DFT results

the reaction Ta(CH3O)* → Ta* + CH3O* on Si-terminated TaSi2(10-12) by harmonic transition-state theory on optB88-vdW//rev-vdW-DF2 (remark: the same calculation in rev-vdW-DF2 missed its lab check on barriers; the saddle has no imaginary mode on a rigid slab; the barrier may be too low, as DFT didn't follow the whole path) => log10 of the rate constant of the forward reaction in s⁻¹ at 200 °C -6.9, log10 of the rate constant of the forward reaction in s⁻¹ at 300 °C -3.7, log10 of the rate constant of the forward reaction in s⁻¹ at 400 °C -1.4, lg(k_rev/s⁻¹) at 300 °C, site-normalised, unit coverages 6.7
reaction Co(tmeda)Cl* → CoCl* + tmeda* on Co/Si-terminated CoSi(100), tmeda: tetramethylethylenediamine by harmonic transition-state theory on RPBE//rev-vdW-DF2 (remark: the barrier may be far too high, as the path may not begin at the reactant's lowest pose; DFT didn't follow the whole path) => log10 of the rate constant of the forward reaction in s⁻¹ at 200 °C 6.2, log10 of the rate constant of the forward reaction in s⁻¹ at 300 °C 7.6, log10 of the rate constant of the forward reaction in s⁻¹ at 400 °C 8.5, lg(k_rev/s⁻¹) at 300 °C, site-normalised, unit coverages 7.4
SiHCl₂(ads) → SiCl₂(ads) + H(ads) on the Mo(110) surface by harmonic transition-state theory on RPBE//rev-vdW-DF2 (remark: further bonds break past the saddle) => log10 of the rate constant of the forward reaction in s⁻¹ at 200 °C 12.7, log10 of the rate constant of the forward reaction in s⁻¹ at 300 °C 12.8, log10 of the rate constant of the forward reaction in s⁻¹ at 400 °C 13.0, lg(k_rev/s⁻¹) at 300 °C, site-normalised, unit coverages 12.5
the reaction CH3N* → CH3* + N* on Si-terminated CoSi2(111) by harmonic transition-state theory on r2SCAN+rVV10//rev-vdW-DF2 (remark: the same calculation in rev-vdW-DF2 missed its lab check on barriers; the surface itself rearranges) => log10 of the rate constant of the forward reaction in s⁻¹ at 200 °C -11.4, log10 of the rate constant of the forward reaction in s⁻¹ at 300 °C -7.1, log10 of the rate constant of the forward reaction in s⁻¹ at 400 °C -4.2
splitting of cyclo[CH(CH₂CH₃)CH₂CH₂CH₂CH₂] into cyclo[C(CH₂CH₃)CH₂CH₂CH₂CH₂] and atomic hydrogen on silicon-terminated IrSi(011) (all species adsorbed, axes b < a < c) by harmonic transition-state theory on rev-vdW-DF2 (remark: this method missed its lab check on barriers) => log10 of the rate constant of the forward reaction in s⁻¹ at 200 °C 0.9, log10 of the rate constant of the forward reaction in s⁻¹ at 300 °C 2.9, log10 of the rate constant of the forward reaction in s⁻¹ at 400 °C 4.3, lg(k_rev/s⁻¹) at 300 °C, site-normalised, unit coverages -0.2, common logarithm of the reaction probability per molecule striking the surface from the gas at 300 °C -8.3
the reaction Ti(cyclo[CCHCHCHCH])Cl3* → TiCl3* + cyclo[CCHCHCHCH]* on Si-terminated C54-TiSi2(111) by harmonic transition-state theory on rev-vdW-DF2 (remark: this method missed its lab check on barriers) => log10 of the rate constant of the forward reaction in s⁻¹ at 200 °C 1.7, log10 of the rate constant of the forward reaction in s⁻¹ at 300 °C 3.7, log10 of the rate constant of the forward reaction in s⁻¹ at 400 °C 5.1
the reaction acac* → CH3C(O)CHC(CH2)O* + H* on Ni/Si-terminated NiSi(010) (axes b < a < c), acac: acetylacetonate by harmonic transition-state theory on optB88-vdW//rev-vdW-DF2 (remark: the same calculation in rev-vdW-DF2 missed its lab check on barriers) => log10 of the rate constant of the forward reaction in s⁻¹ at 200 °C 1.7, log10 of the rate constant of the forward reaction in s⁻¹ at 300 °C 3.6, log10 of the rate constant of the forward reaction in s⁻¹ at 400 °C 4.9, lg(k_rev/s⁻¹) at 300 °C, site-normalised, unit coverages 3.2
BH* + * → B* + H* on Ru(101̄1), with * a surface site by harmonic transition-state theory on r2SCAN+rVV10//rev-vdW-DF2 (remark: the same calculation in rev-vdW-DF2 missed its lab check on barriers) => log10 of the rate constant of the forward reaction in s⁻¹ at 200 °C 13.0, log10 of the rate constant of the forward reaction in s⁻¹ at 300 °C 13.1, log10 of the rate constant of the forward reaction in s⁻¹ at 400 °C 13.1, lg(k_rev/s⁻¹) at 300 °C, site-normalised, unit coverages 8.0
reaction Al(N(CH3)2)(EtCp)* → Al(EtCp)* + N(CH3)2* on Al/Ni-terminated NiAl(110) by harmonic transition-state theory on optB88-vdW//rev-vdW-DF2 (remark: the same calculation in rev-vdW-DF2 missed its lab check on barriers) => log10 of the rate constant of the forward reaction in s⁻¹ at 200 °C 5.4, log10 of the rate constant of the forward reaction in s⁻¹ at 300 °C 6.7, log10 of the rate constant of the forward reaction in s⁻¹ at 400 °C 7.6, lg(k_rev/s⁻¹) at 300 °C, site-normalised, unit coverages 10.2
BH* + * → B* + H* on Rh(111), with * a surface site by harmonic transition-state theory on RPBE//rev-vdW-DF2 => log10 of the rate constant of the forward reaction in s⁻¹ at 200 °C 7.1, log10 of the rate constant of the forward reaction in s⁻¹ at 300 °C 8.2, log10 of the rate constant of the forward reaction in s⁻¹ at 400 °C 8.9, lg(k_rev/s⁻¹) at 300 °C, site-normalised, unit coverages 10.5
the reaction CHCHCHCHC* → CHCHCHC* + CH* on Al/Ir-terminated IrAl(110) by harmonic transition-state theory on optB88-vdW//rev-vdW-DF2 (remark: the same calculation in rev-vdW-DF2 missed its lab check on barriers) => log10 of the rate constant of the forward reaction in s⁻¹ at 200 °C 2.3, log10 of the rate constant of the forward reaction in s⁻¹ at 300 °C 4.2, log10 of the rate constant of the forward reaction in s⁻¹ at 400 °C 5.6, lg(k_rev/s⁻¹) at 300 °C, site-normalised, unit coverages 5.4
B2* → 2 B* on Ir(111) by harmonic transition-state theory on RPBE//rev-vdW-DF2 => log10 of the rate constant of the forward reaction in s⁻¹ at 200 °C 5.0, log10 of the rate constant of the forward reaction in s⁻¹ at 300 °C 6.4, log10 of the rate constant of the forward reaction in s⁻¹ at 400 °C 7.3, lg(k_rev/s⁻¹) at 300 °C, site-normalised, unit coverages 5.9